Computed values

InGaZnO4 (amorphous, low density, 5.24 g/cm³), Ga atom (neighbours O at 1.79, 1.81 and 1.85 Å; H at 1.69 Å; nearest metal Ga at 3.02 Å; 1.69 Å from the defect) at an O vacancy holding one H (charge -1; as H on metal; the missing O was bonded to 2 Ga and 1 Zn; nearest metals Ga at 1.7 Å, Ga at 1.8 Å, Zn at 3.1 Å, Zn at 3.3 Å and In at 3.4 Å); r²SCAN (remark: not checked against measurements; a learned potential made the glass; metals trap two of the electrons, and in HSE06 such forms are almost never as stable as charge +1; without the cell's charged background, about 0.2 eV higher per unit of positive charge; with the core hole its sign may differ); initial-state Ga 1s binding-energy shift (relative to its element's mean in the defect-free film) 0.20 eV; initial-state Ga 1s binding-energy shift (relative to the same atom without the defect) 0.35 eV